Simulation summary

At the PBEsol ΔSCF on r2SCAN+rVV10 geometries level, a Si atom (in Cl3Si; bonded to 3 Cl, and to O of the surface) of reacted SiCl4 (split into Cl3Si (on Hf and O) and Cl (on Hf)) on fluorinated (001) surface of monoclinic HfO2 with a bridging F coverage of 7.6 nm⁻² (at a coverage of 0.95/nm²) (remark: not checked against measurements; one of several forms of this termination; the surface is metastable, as it has a lower form; other products may be lower) shows a Si 2p3/2 chemical shift referenced to the silicon atom bonded to 4 Cl in the free SiCl4 molecule of -1.08 eV.

According to PBEsol ΔSCF on r2SCAN+rVV10 geometries, a Si atom (in SiH3; bonded to 3 H, and to O of the surface) of the adsorbed product of the step O-H* + SiH3(NiPr2) → O-SiH3* + HNiPr2 on hydroxylated bixbyite Y2O3(111) substrate with 3.1 × 10¹⁴ bridging OH groups/cm² (at a coverage of 0.52/nm²) (remark: not checked against measurements; the product may have lower forms) has a Si 2p3/2 XPS chemical shift vs. the Si atom bonded to 3 H and N in the free SiH3(NiPr2) molecule of -0.90 eV.